* InP, germanium replacing indium, charge state +1, free-carrier scattering neglected, defect concentration 1 × 10²⁰ cm⁻³: r2SCAN + T-matrix and Boltzmann transport (remark: this method missed its lab check on dopants that give free carriers; the defect's scattering is probably a little low) average phonon-defect scattering rate at 0.5 THz due to force-constant changes only 0.010 ns⁻¹, average phonon-defect scattering rate at 1 THz due to force-constant changes only 0.24 ns⁻¹, average phonon-defect scattering rate at 1.5 THz due to force-constant changes only 3.8 ns⁻¹, average phonon-defect scattering rate at 2 THz due to force-constant changes only 24 ns⁻¹, average phonon-defect scattering rate at 3 THz due to force-constant changes only 71 ns⁻¹
* reaction [Mo(OH)₃(H₂O)₃]⁺(aq) ⇌ [Mo(OH)₄(H₂O)₂](aq) + H⁺(aq): LC-ωPBE-D3(BJ)/SMD//B3LYP-D4 with no outer waters and a literature proton hydration energy (remark: the same calculation in ωB97M-V/SMD missed its lab check; the method's mean absolute error on like measurements is 4.1 log units) acid dissociation exponent at 25 °C 4.7
* α-PbO₂ form of TiO₂ co-doped on the Ti sublattice with 1 Sc and 1 V per 8 formula units, lowest-energy configuration found, zero stress, space group P1: r2SCAN+rVV10 (remark: not checked against measurements; the α-PbO2-type cell's phonons weren't tested) smallest lattice constant 4.564 Å, length of the intermediate cell axis 4.892 Å, longest lattice parameter 5.530 Å, V per formula unit 30.86 Å^3, largest deviation of an atom from its ideal position 0.22 Å
* peroxide-type STH defect (q = +2) in a-InGaZnO₄ (low density, 5.53 g cm⁻³), on atoms within a few Å of an O site at the top of the valence band, originally bonded to Ga at 1.82 Å, Zn at 2.03 Å, In at 2.05 Å, Fermi level at the conduction band minimum, against the perfect film: HSE06 (relaxed in HSE06) (remark: a learned potential made the glass; not checked against measurements, and a related check on crystals missed; one site in one model) defect formation energy E^f[X^q] for q = +2 3.11 eV